{"compound": "(101) surface of α-cristobalite SiO2 with 4.9 Q³ silanols per nm²", "system": "reaction O-Si(SiCl3)Cl2* + NH3 → O-SiCl2(NH2)* + SiHCl3 (co-reactant's ligand exchange; following O-H* + Si2Cl6 → O-Si(SiCl3)Cl2* + HCl; the grafted Si is bonded to one O of the surface; SiCl3 = trichlorosilyl), lateral cell size 1.63 nm²", "method": "RPBE//r2SCAN+rVV10", "remark": "not checked against measurements", "reactant adsorption energy (negative if bound) [eV]": -0.12, "overall reaction energy ΔE (isolated reactants → isolated products) [eV]": -0.85, "reaction energy at the best site found, after byproduct desorption and relative to the separated reactants [eV]": -1.05, "reaction energy from isolated reactants to adsorbed products (before desorption) [eV]": -0.47, "E_des of the gas-phase product [eV]": -0.38}